Q: What does HSE06 (relaxed in HSE06) give for hydrogen interstitial (H_i) in a-In-Ga-Zn-O with In:Ga:Zn = 5:1:3 (structure 2, 168 atoms per cell) (remark: a learned potential made the glass; the activation energy is too high, to judge by measurements)?
A: The long-range E_m from the lowest-energy site in the +1 charge state is 1.69 eV.